Calculated properties

Compound; Space group; System; Functional; Result; experiment
potassium hexachlorotantalate(V); No. 149; -; r2SCAN+rVV10; heat of formation -1.8 eV atom⁻¹; -
BaAl2NF5; No. 71; -; r2SCAN; "shear modulus 54 GPa; Young's modulus (Y) 138 GPa"; -
mercury monoxide; No. 138; gap: HSE06, wavelength: 589, thickness: 500; r2SCAN; calculated Kane energy EP of the lowest direct interband transition 0.00 eV; -
PdVF7; No. 8; -; r2SCAN+U; heat of formation -2.3 eV atom⁻¹; -
cubic ReO3; Pm-3m; -; PBE; "shear modulus 129 GPa; Young's modulus (Y) 329 GPa"; shear modulus = 125.76 GPa (cubic, 293 K, Hill average from single-crystal elastic constants, resonance)
rubidium germanium trichloride; No. 221; -; HSE06, on r2SCAN+rVV10's cells; dE_g/dP (HSE06) -214.0 meV per GPa; -
Sr2BC2N2(CN); No. 8; -; HSE06; atomic volume 17 Å³ per atom; -
LiAgBa2Br6; No. 12; -; BEEF-vdW; heat of formation -1.8 eV atom⁻¹; -
Zr2Fe3Au; No. 194; -; r2SCAN; magnetic moment per atom 0.0 μB per atom; -
Na5Mn6As6; Cmm2; -; PBE; "ρ_calc 4.23 g/cm^3; energy relative to competing phases 25 meV atom⁻¹; energy of cohesion 3.11 eV atom⁻¹; Fermi-level density of states 0.28 per eV per atom"; -
BiUTe; No. 139; -; PBEsol; Eg (PBEsol, f bands excluded, Hubbard-I valence) 0.0 eV; -
O′3-Na3Ni2SbO6; -; -; r2SCAN; "ρ_calc 5.19 g/cm^3; energy relative to competing phases -45 meV atom⁻¹; energy of cohesion 4.33 eV atom⁻¹"; -